Computed values

tetragonal HgZn4S5 (No. 82), neutral Hg-on-S antisite (next to 4 Zn), 30 atoms per supercell, pure elements as reference | WC (remark: doubtful: it includes the strain energy of another functional's geometry) | energy of formation: 5.29 eV
TiTaRu6 (P4/mmm), neutral C interstitial, 32-atom cell, from the pure elements | r²SCAN | energy of formation: -0.88 eV